First-principles data

r2SCAN meta-GGA run on SrP8N14 (Cmcm, no. 63), at a temperature of 600 K finished: lattice thermal conductivity (k_L) = 9.0 W/(m K), isotopically pure κ_ph = 9.0 W/(m K), lattice thermal conductivity at a grain size of 100 nm = 7.4 W/(m K), lattice component of thermal diffusivity = 3.1 mm²/s, constant-volume volumetric heat capacity ρc_v = 2.86 MJ/(m³ K), anharmonic phonon linewidth as a percentage of phonon frequency (weighted by heat capacity) = 1.4